{"compound": "atomic zinc adsorbed on iridium (111) with zinc preadsorbed at 15.5 atoms/nm²", "system": "slab cell with a surface area of 1.03 nm²", "method": "rev-vdW-DF2", "q_Bader(ads) [e]": 0.05, "work function change upon adsorption, ΔΦ [eV]": -0.27, "highest harmonic vibrational frequency of the adsorbate [1/cm]": 99}
{"compound": "Ta(HN(CH3)2)(N(CH3)2)4(NH2) adsorbed on N-terminated ε-TaN(10-11)", "method": "rev-vdW-DF2", "q_Bader(ads) [e]": 0.05, "adsorption-induced work function change at a coverage of one adsorbate per 1.96 nm² [eV]": -0.99, "highest harmonic vibrational frequency of the adsorbate [1/cm]": 3342}
{"compound": "Al(NMe2)3 adsorbed on bare anatase TiO2(101)", "system": "intact molecule, surface coverage 0.86 nm^-2", "method": "r2SCAN+rVV10", "remark": "the gap nearly closes, so it's sensitive to the cell and method; at best metastable, as a reacted form is lower in r2SCAN+rVV10", "total Bader charge summed over the adsorbate atoms, net of nuclear charge [e]": 0.60, "vacuum energy level shift on adsorption [eV]": -0.63}
{"compound": "HCOOH(ads) on bare monoclinic-phase ZrO2(-111)", "system": "intact molecule, surface coverage 0.75 nm^-2", "method": "r2SCAN+rVV10", "remark": "at best metastable, as a reacted form is lower in r2SCAN+rVV10", "total Bader charge summed over the adsorbate atoms, net of nuclear charge [e]": -0.14, "vacuum energy level shift on adsorption [eV]": -0.11}
{"compound": "Ru(CH2CHCHCH2)(PhEt) adsorbed on Ru(0001) precovered with 7.5 NH per nm²", "system": "1.59 nm² cell, PhEt: ethylbenzene", "method": "rev-vdW-DF2", "q_Bader(ads) [e]": -0.48, "work function change upon adsorption, ΔΦ [eV]": 0.01, "highest harmonic vibrational frequency of the adsorbate [1/cm]": 3099}
{"compound": "MoO(NH2)(OH) adsorbate on the mixed molybdenum/nitrogen termination of beta-Mo2N(001)", "method": "rev-vdW-DF2", "q_Bader(ads) [e]": -0.87, "adsorption-induced work function change at a coverage of one adsorbate per 1.08 nm² [eV]": -0.14, "highest harmonic vibrational frequency of the adsorbate [1/cm]": 3515}
{"compound": "SiCl2N(CH3)2(ads) on CoSi2(111) with Si termination", "method": "rev-vdW-DF2", "q_Bader(ads) [e]": -0.26, "adsorption-induced work function change at a coverage of one adsorbate per 1.12 nm² [eV]": -0.57, "highest harmonic vibrational frequency of the adsorbate [1/cm]": 3058}
{"compound": "SiH4 on 4H-polytype SiC(000-1) whose top C atoms each carry one H", "system": "intact molecule, surface coverage 1.02 nm^-2", "method": "r2SCAN+rVV10", "total Bader charge summed over the adsorbate atoms, net of nuclear charge [e]": 0.00, "vacuum energy level shift on adsorption [eV]": 0.00}
{"compound": "NMe2Pr adsorbed on α-cristobalite SiO2(101) with 4.9 single silanols per nm²", "system": "coverage 0.61 per nm², intact", "method": "r2SCAN+rVV10", "total Bader charge summed over the adsorbate atoms, net of nuclear charge [e]": 0.11, "vacuum energy level shift on adsorption [eV]": -0.51}
{"compound": "TiHF3(ads) on Al3Ti(110) with Al termination", "method": "rev-vdW-DF2", "q_Bader(ads) [e]": -1.99, "adsorption-induced work function change at a coverage of one adsorbate per 1.4 nm² [eV]": 0.15, "highest harmonic vibrational frequency of the adsorbate [1/cm]": 1262}
{"compound": "SiMe3(NHSiMe3) adsorbed on fluorinated wurtzite ZnO(10-10), with 11.9 F per nm²", "system": "intact molecule, surface coverage 0.50 nm^-2", "method": "r2SCAN+rVV10", "remark": "the surface is metastable, as it has a lower form; a bond of the surface opens", "total Bader charge summed over the adsorbate atoms, net of nuclear charge [e]": 0.23, "vacuum energy level shift on adsorption [eV]": -1.15}
{"compound": "CH3CH2C on Ni-terminated delta-Ni2Si(100) (axes b < a < c)", "method": "rev-vdW-DF2", "q_Bader(ads) [e]": -0.92, "adsorption-induced work function change at a coverage of one adsorbate per 1.05 nm² [eV]": -0.56, "highest harmonic vibrational frequency of the adsorbate [1/cm]": 3020}
{"compound": "SiMe3(NMe2) adsorbed on bare hexagonal La2O3(0001)", "system": "intact molecule, surface coverage 0.83 nm^-2", "method": "r2SCAN+rVV10", "total Bader charge summed over the adsorbate atoms, net of nuclear charge [e]": -0.02, "vacuum energy level shift on adsorption [eV]": -0.46}
{"compound": "CH3N(C)CH2CH2N(CH2)CH3 on Al/Co-terminated CoAl(110)", "method": "rev-vdW-DF2", "q_Bader(ads) [e]": -1.15, "adsorption-induced work function change at a coverage of one adsorbate per 0.91 nm² [eV]": -1.71, "highest harmonic vibrational frequency of the adsorbate [1/cm]": 3032}
{"compound": "PH3 adsorbed on Si(100)-(2×1) with one NH2 and one H per dimer, all NH2 on the same side of the row", "system": "intact molecule, surface coverage 0.85 nm^-2", "method": "r2SCAN+rVV10", "total Bader charge summed over the adsorbate atoms, net of nuclear charge [e]": 0.01, "vacuum energy level shift on adsorption [eV]": -0.12}
{"compound": "HCOO adsorbed on Mo(110)", "method": "rev-vdW-DF2", "q_Bader(ads) [e]": -1.27, "adsorption-induced work function change at a coverage of one adsorbate per 1.12 nm² [eV]": -0.16, "highest harmonic vibrational frequency of the adsorbate [1/cm]": 3016}
{"compound": "Al(CH3CH(CH2)CH3)3F adsorbed on Al-terminated γ-TiAl(110)", "method": "rev-vdW-DF2", "q_Bader(ads) [e]": -1.05, "adsorption-induced work function change at a coverage of one adsorbate per 1.83 nm² [eV]": 0.22, "highest harmonic vibrational frequency of the adsorbate [1/cm]": 3001}
{"compound": "CF3 adsorbed on Pt(111)", "method": "rev-vdW-DF2", "q_Bader(ads) [e]": -0.20, "adsorption-induced work function change at a coverage of one adsorbate per 1.29 nm² [eV]": 0.20, "highest harmonic vibrational frequency of the adsorbate [1/cm]": 1013}
{"compound": "TiI2 adsorbate on a Si/Ti-terminated (131) slab of C54-type TiSi2 (bulk axes a < b < c)", "method": "rev-vdW-DF2", "q_Bader(ads) [e]": 0.12, "adsorption-induced work function change at a coverage of one adsorbate per 1.11 nm² [eV]": 0.10, "highest harmonic vibrational frequency of the adsorbate [1/cm]": 260}
{"compound": "CH3NC(CH2)NCH3(ads) on NiSi2(111) with Si termination", "method": "rev-vdW-DF2", "q_Bader(ads) [e]": -1.50, "adsorption-induced work function change at a coverage of one adsorbate per 1.15 nm² [eV]": -0.81, "highest harmonic vibrational frequency of the adsorbate [1/cm]": 3062}
{"compound": "adsorbed NCHO on Cu(111)", "method": "rev-vdW-DF2", "q_Bader(ads) [e]": -0.97, "adsorption-induced work function change at a coverage of one adsorbate per 0.9 nm² [eV]": -0.06, "highest harmonic vibrational frequency of the adsorbate [1/cm]": 2922}
{"compound": "Ti(HCl)(NH2)CpCl2 adsorbed on N/Ti-terminated TiN(100)", "method": "rev-vdW-DF2", "remark": "some starts fell apart, so it may be short-lived", "q_Bader(ads) [e]": -0.74, "adsorption-induced work function change at a coverage of one adsorbate per 1.34 nm² [eV]": 0.01, "highest harmonic vibrational frequency of the adsorbate [1/cm]": 3402}
{"compound": "CH3CCHC(CH2)O adsorbed on Co/Si-terminated CoSi(100)", "method": "rev-vdW-DF2", "q_Bader(ads) [e]": -1.62, "adsorption-induced work function change at a coverage of one adsorbate per 1.17 nm² [eV]": -0.34, "highest harmonic vibrational frequency of the adsorbate [1/cm]": 3062}
{"compound": "CH3COOH on the clean Pd(111) surface", "system": "intact molecule, surface coverage 0.95 nm^-2", "method": "r2SCAN+rVV10", "total Bader charge summed over the adsorbate atoms, net of nuclear charge [e]": 0.02, "adsorption-induced work function change [eV]": -0.93}
{"compound": "HCO adsorbed on Rh(111)", "method": "rev-vdW-DF2", "remark": "some starts fell apart, so it may be short-lived", "q_Bader(ads) [e]": -0.37, "adsorption-induced work function change at a coverage of one adsorbate per 1.01 nm² [eV]": -0.06, "highest harmonic vibrational frequency of the adsorbate [1/cm]": 2877}
{"compound": "surface-bound CHCC on aluminum-terminated θ-CuAl2(001)", "method": "rev-vdW-DF2", "remark": "the surface itself rearranges", "q_Bader(ads) [e]": -2.35, "adsorption-induced work function change at a coverage of one adsorbate per 1.46 nm² [eV]": 0.05, "highest harmonic vibrational frequency of the adsorbate [1/cm]": 3004}
{"compound": "HF adsorbed on Ge(100)-(2×1), with one SH and one H on each dimer, and every SH on the same side of the row", "system": "coverage 0.78 per nm², intact", "method": "r2SCAN+rVV10", "total Bader charge summed over the adsorbate atoms, net of nuclear charge [e]": -0.10, "vacuum energy level shift on adsorption [eV]": -0.08}
{"compound": "HfCl4(ads) on bare monoclinic-phase HfO2(001)", "system": "intact molecule, surface coverage 0.95 nm^-2", "method": "r2SCAN+rVV10", "remark": "partly dissociated, with a bond stretched by over 18%; the surface is metastable, as it has a lower form; a bond of the surface opens", "total Bader charge summed over the adsorbate atoms, net of nuclear charge [e]": -0.13, "vacuum energy level shift on adsorption [eV]": 0.80}
{"compound": "N_ad on Ni(111)", "method": "rev-vdW-DF2", "q_Bader(ads) [e]": -0.77, "adsorption-induced work function change at a coverage of one adsorbate per 0.85 nm² [eV]": 0.15, "highest harmonic vibrational frequency of the adsorbate [1/cm]": 551}
{"compound": "atomic O adsorbed on chlorinated α-Al2O3(0001), with 5.1 terminal Cl and 5.1 bridging OH per nm²", "system": "θ = 0.73 nm⁻²", "method": "r2SCAN+rVV10", "remark": "at best metastable, as a reacted form is lower in r2SCAN+rVV10; a bond of the surface opens", "total Bader charge summed over the adsorbate atoms, net of nuclear charge [e]": -0.95, "vacuum energy level shift on adsorption [eV]": -0.12, "absolute Hirshfeld spin moment of the adsorbate [μ_B]": 0.00}
{"compound": "W(CH2)(CH3) adsorbed on W(110)", "method": "rev-vdW-DF2", "q_Bader(ads) [e]": -0.89, "adsorption-induced work function change at a coverage of one adsorbate per 1.14 nm² [eV]": -0.79, "highest harmonic vibrational frequency of the adsorbate [1/cm]": 2962}
{"compound": "cyclo[CCHCHCHCHCH] adsorbed on Si-terminated tetragonal WSi2(112)", "method": "rev-vdW-DF2", "q_Bader(ads) [e]": -0.67, "adsorption-induced work function change at a coverage of one adsorbate per 1.24 nm² [eV]": -0.31, "highest harmonic vibrational frequency of the adsorbate [1/cm]": 3097}